Computed values

crystal & symmetry & system & theory & remark & result \\
\hline
the reaction Hf(MeCp)2(NH)* → Hf(MeCp)(NH)* + (MeCp)* on Hf/N-terminated HfN(100) & - & - & rev-vdW-DF2 & this method missed its lab check; an adsorbate's ring lies on the surface, and has nearly left its metal & activation barrier from the adsorbed reactant 0.24 eV \\
gas-phase abstraction Ti(CH3)2Cp2 + H → Ti(CH2)(CH3)Cp2 + H2 & - & - & ωB97X-D3(BJ) & - & C-H distance (reacting bond in the first reactant) 1.10 Å; C-H Mayer bond order (reacting bond in the first reactant) 0.91; Hirshfeld charge on the Ti in the first reactant 0.34 e; Hirshfeld charge on the C at the reaction site in the first reactant -0.28 e \\
Sn in place of one Si atom 4.5 Å below the Mo/Si-terminated tetragonal MoSi2(110) surface & - & - & r2SCAN+rVV10 on rescaled rev-vdW-DF2 geometries & the same calculation in rev-vdW-DF2 missed its lab check on pure metals & substitution energy (Sn taken from solid α-Sn, Si returned to solid Si) 2.09 eV \\
amorphous SiO2 with 4.1 OH per nm² & - & Ti atom (in I2Ti; bonded to 2 I, and to 2 O of the surface) of the adsorbed product of the step O-H* + O-TiI3* → (O)2TiI2* + HI (earlier: TiI4 binds at O-H and loses I as HI), coverage 0.69 per nm² & PBEsol ΔSCF on r2SCAN+rVV10 geometries & its lab check passed, but had no case like this; one small patch, and a learned potential made the glass; the surface is metastable, as it has a lower form; its calibration, in a metal, may not carry over; the product may have lower forms; less sure for a transition metal in a compound & core-level Ti 2p3/2 binding energy (from the vacuum level of the adsorbate-free surface, calibrated to one measured line) 462.97 eV \\
Al₃Os₂ & I4/mmm & N at a vacancy of Os near Os on Al's site, replacing one 2a Al atom & r2SCAN & not checked against measurements; it's magnetic in only some functionals & formation energy relative to that of interstitial N next to a vacancy of Al, vacancy on the 2a Al site -1.06 eV \\
amorphous gallium zinc oxide with an atomic Ga:Zn ratio of 5:1 & - & O atom (bonded to 4 Ga at 1.88 to 2.14 Å), quenched, defect-free, sample ID 7 & r2SCAN & such values missed their lab check; a learned potential made the glass & quadrupole coupling C_Q of ¹⁷O -1.82 MHz; field-gradient asymmetry η 0.79 \\
gas-phase formation of SiClF₂CH₃ and CH₄ from SiClF(CH₃)₂ and HF by protonolysis & - & - & r2SCAN-D4//ωB97X-D3(BJ) & - & reaction enthalpy at 298 K -149.5 kJ/mol \\
decomposition of surface-bound CH₃CH(CH₃)OH to surface-bound CH₃C(CH₃)OH and H on Mo(110) with 4.5 coadsorbed N(CH₃)₂ per nm² & - & simulation cell of 1.12 nm² in the surface plane & optB88-vdW//rev-vdW-DF2 & the same calculation in rev-vdW-DF2 missed its lab check on clean surfaces' barriers; the layer rearranges into a higher form than its reference, and a lower one may exist; it binds differently on the clean surface & energy of the transition state less that on the clean surface, both relative to the gas 1.50 eV \\
Si(100)-(2×1), with one H on each dimer atom & - & band of the C-H stretch of CH bonded to two C (5 modes per cell) at the reacting site after the step Si-H* + SiPh(OMe)3 → Si-SiPh(OMe)2* + MeOH, 1.2 nm² cell & r2SCAN+rVV10 & not checked against measurements; the product may have lower forms & infrared intensity (per cell, field normal to the surface) 8.0 km/mol \\
tetragonal SrTiO₃(001) (clean, TiO₂-terminated) & - & etch step CHF3(g) → CHF2 (on 1 O and 1 Ti) + F (on 1 Ti) (CHF3 breaking its C-F bond), lateral cell area of 1.21 nm² & r2SCAN+rVV10 & not checked against measurements & adsorption energy before reaction (negative if bound) -0.64 eV; reaction energy (from the separated reactants to the product) -2.37 eV \\
(1̄11) surface of monoclinic HfO₂, originally clean, then F-substituted (O replaced by 2 F, 1.5 per nm²) & - & recoil ejection of HfF from the surface, single trajectory, E_recoil = 25.41 eV, HfF with its bridging ligands kicked collectively along the outward normal, 6 Hf–O + 1 F–Hf bonds to the surface, Hf depth 1.93 Å below the top atom, cell area 1.31 nm², 0 K, leaving fragment = kicked atoms + ligands still attached − any lost & r2SCAN molecular dynamics & - & magnetic moment within the departing fragment's atomic spheres (at 90.25 fs) 0.00 μB; magnetic moment within the departing fragment's atomic spheres (at 108.13 fs) 0.00 μB; magnetic moment within the departing fragment's atomic spheres (at 130.89 fs) 0.00 μB; magnetic moment within the departing fragment's atomic spheres (at 155.18 fs) 0.00 μB; magnetic moment within the departing fragment's atomic spheres (at 177.11 fs) 0.02 μB; magnetic moment within the departing fragment's atomic spheres (at 205.31 fs) 0.03 μB \\
ZrHfO₄ & Pc & F_O-Hᵢ complex, at an O site coordinated by 1 Hf and 2 Zr (mean distance 2.11 Å), magnetic moment 1 μB in charge state -1 and 0 μB in charge state -2 & HISS & one charge is never the lowest (negative U); one vibration describes it poorly; the host also self-traps holes; such values missed their lab check & emission width at 0 K (hole capture at charge -2) 0.44 eV \\
removal of one neutral NO fragment from the free Fe(NO)₂⁻ ion to leave Fe(NO)⁻ & - & - & ωB97M-V//ωB97X-D3(BJ) & not checked against measurements; spin-contaminated & dissociation energy at 0 K 2.69 eV \\
amorphous In-Ga-Zn-O (In:Ga:Zn = 1:2:1) & - & O atom (bonded to 1 In, 2 Ga and 1 Zn; 3.75 Å from the defect) at an O vacancy holding two H (charge +2; as one H on metal and a hydroxyl; the missing O was bonded to 2 Ga and 1 Zn; nearest metals Ga at 1.6 Å, Zn at 2.7 Å, Ga at 2.8 Å, Ga at 2.8 Å and Ga at 3.1 Å) & LAK on r2SCAN geometries & such values missed their lab check; a learned potential made the glass & quadrupole coupling C_Q of ¹⁷O -1.07 MHz \\
cluster of 3 magnesium atoms on the ruthenium (0001) surface with a quarter monolayer of oxygen ordered (2×2) in hcp hollow sites & - & most stable configuration found, no reaction with the surface & r2SCAN+rVV10 & this method missed its lab check; rests on an intact structure that is metastable against reacting with the surface; the slab's magnetism may be an artefact & binding energy per atom against isolated adatoms (positive if bound) -0.01 eV; energy to detach one atom as an isolated adatom -0.15 eV; energy per atom relative to the bulk metal -0.69 eV; binding energy per atom against free atoms (positive if bound) 2.50 eV \\
CO₂ adsorbate on Al/Cu-terminated θ-phase CuAl₂(101) & - & - & optB88-vdW//rev-vdW-DF2 & the same calculation in rev-vdW-DF2 missed its lab check & adsorption energy (negative if bound) -0.82 eV; formation energy (against H2O(g), CH4(g) and H2(g)) 1.05 eV \\